DFT results

| Formula | Symmetry | Case | Theory | Result |
|---|---|---|---|---|
| Sc4As3Te | Cmmm | - | r²SCAN | specific surface energy of the easiest face in its most favourable termination 0.43 J/m2; work function of the most stable termination of the lowest-energy surface 3.59 eV |
| La3As2Se | Immm | - | r²SCAN | specific surface energy of the easiest face in its most favourable termination 0.63 J/m2; work function of the most stable termination of the lowest-energy surface 2.72 eV |
| BaSc4SnSbTe4 | P2/m | - | r²SCAN | specific surface energy of the easiest face in its most favourable termination 0.42 J/m2 |
| SrNbCN | P4/nmm | - | r²SCAN | specific surface energy of the easiest face in its most favourable termination 0.54 J/m2; work function of the most stable termination of the lowest-energy surface 2.38 eV |
| BaAgAl<sub>4</sub>Si<sub>2</sub> | R-3m, #166 | - | r²SCAN | specific surface energy of the easiest face in its most favourable termination 0.88 J/m2; work function of the most stable termination of the lowest-energy surface 1.68 eV |
| Hf<sub>8</sub>ON<sub>2</sub> | C2/m, #12 | - | r²SCAN | specific surface energy of the easiest face in its most favourable termination 1.58 J/m2; work function of the most stable termination of the lowest-energy surface 3.67 eV |
| Mn<sub>4</sub>AlB<sub>5</sub> | Pmmm, #47 | element: Al | r²SCAN | specific surface energy of the easiest face in its most favourable termination 1.64 J/m2; work function of the most stable termination of the lowest-energy surface 3.99 eV; top-view Al coverage of the most stable facet 88 % |
| K<sub>4</sub>Mo<sub>14</sub>N<sub>21</sub> | P-6, #174 | - | r²SCAN | specific surface energy of the easiest face in its most favourable termination 0.49 J/m2 |
| V<sub>3</sub>Ni<sub>10</sub>Cu<sub>5</sub>Pb<sub>2</sub> | P-4m2, #115 | - | r²SCAN | specific surface energy of the easiest face in its most favourable termination 0.27 J/m2; work function of the most stable termination of the lowest-energy surface 4.12 eV |
| Sc<sub>3</sub>ON<sub>2</sub> | C2/m, #12 | - | r²SCAN | specific surface energy of the easiest face in its most favourable termination 1.40 J/m2 |
| BaLa<sub>5</sub>Al<sub>2</sub>O<sub>2</sub> | P4/mmm, #123 | - | r²SCAN+rVV10 | specific surface energy of the easiest face in its most favourable termination 0.44 J/m2; work function of the most stable termination of the lowest-energy surface 2.00 eV |
| Hf<sub>3</sub>PtB<sub>4</sub> | P-6m2, #187 | element: Pt | r²SCAN | specific surface energy of the easiest face in its most favourable termination 1.79 J/m2; work function of the most stable termination of the lowest-energy surface 4.10 eV; top-view Pt coverage of the most stable facet 47 % |
| SrSc<sub>34</sub>O<sub>5</sub>N<sub>30</sub> | I4/m, #87 | - | r²SCAN | specific surface energy of the easiest face in its most favourable termination 1.05 J/m2; work function of the most stable termination of the lowest-energy surface 1.20 eV |
| Ca<sub>3</sub>ZnSi<sub>2</sub> | Pnma, #62 | - | r²SCAN | specific surface energy of the easiest face in its most favourable termination 0.61 J/m2; top-view Si coverage of the most stable facet 31 % |
| Ti7In2Ga2B8 | Pmn21 | - | r²SCAN | specific surface energy of the easiest face in its most favourable termination 0.62 J/m2; work function of the most stable termination of the lowest-energy surface 4.15 eV |
| BaSc<sub>19</sub>As<sub>13</sub>S<sub>7</sub> | Pmmm, #47 | - | r²SCAN | specific surface energy of the easiest face in its most favourable termination 0.42 J/m2; work function of the most stable termination of the lowest-energy surface 2.10 eV |
| Ba<sub>2</sub>La<sub>14</sub>Al<sub>4</sub>O<sub>5</sub>Te<sub>2</sub> | I4/mmm, #139 | - | r²SCAN+rVV10 | specific surface energy of the easiest face in its most favourable termination 0.42 J/m2 |
| Sc7Al | P-3m1 | element: Al | r²SCAN | specific surface energy of the easiest face in its most favourable termination 1.20 J/m2; work function of the most stable termination of the lowest-energy surface 3.74 eV; top-view Al coverage of the most stable facet 24 % |
| Al<sub>2</sub>TaN<sub>4</sub>H<sub>2</sub> | R-3m, #166 | - | r²SCAN | specific surface energy of the easiest face in its most favourable termination 0.08 J/m2; work function of the most stable termination of the lowest-energy surface 2.07 eV |
| CsBa<sub>4</sub>Si<sub>5</sub> | Cmcm, #63 | - | r²SCAN+rVV10 | specific surface energy of the easiest face in its most favourable termination 0.17 J/m2; work function of the most stable termination of the lowest-energy surface 1.26 eV |
| KSc<sub>3</sub>Te<sub>4</sub> | P-3m1, #164 | - | r²SCAN+rVV10 | specific surface energy of the easiest face in its most favourable termination 0.54 J/m2; work function of the most stable termination of the lowest-energy surface 1.93 eV |
| Sc<sub>8</sub>ThN<sub>9</sub> | P-31m, #162 | - | r²SCAN | specific surface energy of the easiest face in its most favourable termination 1.18 J/m2; work function of the most stable termination of the lowest-energy surface 2.20 eV |
| CsRh<sub>4</sub>Ge<sub>3</sub> | P4/mmm, #123 | - | r²SCAN+rVV10 | specific surface energy of the easiest face in its most favourable termination 0.12 J/m2; work function of the most stable termination of the lowest-energy surface 2.17 eV |
| CsPt<sub>5</sub>InTe<sub>2</sub> | P4/mmm, #123 | - | r²SCAN | specific surface energy of the easiest face in its most favourable termination 0.26 J/m2 |